DFT results

With r2SCAN, we obtain for C on O's site near the interface of amorphous SiO2 on amorphous InGaZnO4 (model 2) (6.6 Å into the amorphous InGaZnO4 from interface 1) (remark: one site in one model; one charge is only metastable; the glass itself may hold the carrier; includes a wider rearrangement of the stack; an unsure charge correction; the same calculation in HSE06 missed its lab check) a thermodynamic transition level ε(+6/+4) relative to the valence band maximum of amorphous InGaZnO4 of 1.63 eV.